Crystal; System; Functional; Shortest O-Hf bond length between adsorbate and surface [Å]; Minimum H···O distance of the O–H···O hydrogen bonds donated by the adsorbate [Å]; Maximum change in O–H bond length upon adsorption [Å]; Largest change in O-O bond length on adsorption [Å]
H2O2 on m-HfO2(-111) bearing 2.3 singly coordinated OH, 2.3 bridging OH and 2.3 molecular H2O per nm²; undissociated, 0.76 molecules/nm²; r²SCAN+rVV10; 2.30; 1.50; 0.075; 0.005